r2SCAN meta-GGA run on HfZrC in P3m1, trigonal finished: near-Fermi-level density of states (DOS, window half-width ≈ 0.4 eV) = 0.691 states/eV per atom
r2SCAN meta-GGA run on ZrPtGe in P63mc, (11-20) surface, 4.3 Å film finished: near-Fermi-level density of states (DOS, window half-width ≈ 0.2 eV) = 0.416 states/eV per atom
BEEF-vdW run on BaZnTiSe4 in P4/nbm, (100) surface, 16.3 Å film finished: CBM depth below vacuum = 4.42 eV
DFT-LDA run on güggenite (MgCu2O3), Al on the Mg site, site fraction 1/8 (remark: doubtful: it includes the strain energy of another functional's geometry) finished: substitutional energy = -1.22 eV
HSE06 hybrid DFT run on (010) Ba2GaSnAs surface in P21/m, monoclinic, 4.6 Å slab (remark: doubtful: it includes the strain energy of another functional's geometry) finished: surface energy = 0.55 J/m²
HISS run on Co3Si in I4/mcm, tetragonal, Ge on the Si site, site fraction 1/8 (remark: doubtful: the run may have ended in a false, metastable or unconverged electronic or spin state) finished: near-Fermi-level density of states (DOS, window half-width ≈ 0.4 eV) = 0.209 states/eV per atom, spin polarization near the Fermi level = 2.48 %, total magnetic moment per cell = 36.46 Bohr magnetons, maximum local spin moment = 1.758 Bohr magnetons
HSE06 hybrid DFT run on SrCa3Sn4O12 in Pm, monoclinic, In on the Sn site (site 2 of 2), site fraction 1/8 (remark: doubtful: it includes the strain energy of another functional's geometry) finished: substitutional energy = 3.19 eV
SevenNet-l3i5 (machine-learned potential) run on In3AsSSe2 in Pmn21, orthorhombic (remark: without LO-TO splitting) finished: top zone-centre optical mode = 273 cm⁻¹